{"formula": "MnPtNi6", "sg": "Fm-3m", "case": "+2.25% uniaxial strain along [001], other dimensions held", "xc": "DFT (PBEsol)", "remark": "doubtful", "spin polarisation in the vicinity of the Fermi level [%]": -50.18}
{"formula": "Cs2TlVF6", "sg": "Fm-3m", "xc": "DFT (PBE)", "spin polarisation in the vicinity of the Fermi level [%]": 100, "largest atomic spin magnetic moment [μB]": 1.854}
{"formula": "Nd2ZnTiO6", "sg": "P4/mmm", "case": "at 10 GPa", "xc": "DFT (PBEsol)", "spin polarisation in the vicinity of the Fermi level [%]": 96.93, "largest atomic spin magnetic moment [μB]": 2.966}
{"formula": "Ru3Si", "sg": "Fm-3m", "xc": "DFT (PBEsol)", "remark": "doubtful", "spin polarisation in the vicinity of the Fermi level [%]": 7.99}
{"formula": "H2CoO2", "sg": "P-3m1", "case": "+1.6% biaxial strain in the (0001) plane", "xc": "DFT (LDA)", "spin polarisation in the vicinity of the Fermi level [%]": -100, "largest atomic spin magnetic moment [μB]": 2.528}
{"formula": "Ti3Ag", "sg": "Pm-3m", "case": "-2% equibiaxial strain in (001)", "xc": "DFT (PBE)", "remark": "doubtful", "spin polarisation in the vicinity of the Fermi level [%]": -12.88}
{"formula": "CaCu5-type LaNi5", "sg": "P6/mmm", "case": "-1.5% equibiaxial strain in (11-20)", "xc": "DFT (PBEsol)", "spin polarisation in the vicinity of the Fermi level [%]": -15.96, "largest atomic spin magnetic moment [μB]": 0.269, "energy difference ΔE with respect to the unstrained lattice [meV atom⁻¹]": 5.248, "average in-plane stress (tensile positive) [GPa]": -3.813}
{"formula": "BaYAgCuO5", "sg": "P4mm", "case": "-1% equibiaxial strain in (001)", "xc": "DFT (PBE)", "spin polarisation in the vicinity of the Fermi level [%]": -10.80, "largest atomic spin magnetic moment [μB]": 0.158, "energy difference ΔE with respect to the unstrained lattice [meV atom⁻¹]": 2.458, "average in-plane stress (tensile positive) [GPa]": -2.555}
{"formula": "CsSrFe4As4", "sg": "C2/m", "xc": "DFT (PBEsol)", "remark": "doubtful", "spin polarisation in the vicinity of the Fermi level [%]": -26.41, "largest atomic spin magnetic moment [μB]": 1.275}
{"formula": "Ba2TiRuO6", "sg": "P4/mmm", "case": "on the lattice of Sr2TiRuO6", "xc": "DFT (PBEsol)", "remark": "doubtful", "spin polarisation in the vicinity of the Fermi level [%]": 11.83, "largest atomic spin magnetic moment [μB]": 0.242}
{"formula": "Ru3HgC", "sg": "Pm-3m", "case": "uniaxial [110] strain of -2%", "xc": "DFT (r2SCAN)", "remark": "doubtful", "spin polarisation in the vicinity of the Fermi level [%]": -10.87, "largest atomic spin magnetic moment [μB]": 0.756}
{"formula": "VS2", "case": "nanosheet", "xc": "DFT (PBEsol)", "spin polarisation in the vicinity of the Fermi level [%]": 0.39, "largest atomic spin magnetic moment [μB]": 0.303}
{"formula": "Sr2FeOsO6", "sg": "P4/mmm", "case": "P4/mmm order with 67% unlike pairs", "xc": "DFT (PBE)", "spin polarisation in the vicinity of the Fermi level [%]": 13.49}
{"formula": "Hf2Co12P7", "sg": "P-6", "xc": "DFT (PBEsol)", "remark": "doubtful: the average over energy may be far from the value at the Fermi level itself, and can even change the other way", "spin polarisation in the vicinity of the Fermi level [%]": -14.01}
{"formula": "YRu3SnSi", "sg": "P-6m2", "case": "+3.6% equibiaxial strain in (0001)", "xc": "DFT (PBE)", "spin polarisation in the vicinity of the Fermi level [%]": -3.89, "largest atomic spin magnetic moment [μB]": 0.042, "average in-plane stress (tensile positive) [GPa]": 6.135}
{"formula": "Mn2P", "sg": "P-62m", "case": "ferromagnetically ordered", "xc": "revTPSS", "spin polarisation in the vicinity of the Fermi level [%]": 53.49, "largest atomic spin magnetic moment [μB]": 2.692, "lab value": "Mn2P (hexagonal, P-62m): ordered moment 0.02 μB (for Mn, 4.2 K, Mn I site)"}